{"compound": "N-decorated Σ13(510)/[001] STGB in bcc-Mo", "system": "GB solute coverage = 1.32 atoms nm⁻²", "method": "PBEsol", "remark": "the same calculation in r2SCAN missed its lab check", "segregation energy at the most stable site, relative to the most stable site in bulk Mo (negative = bound) [eV]": -1.93}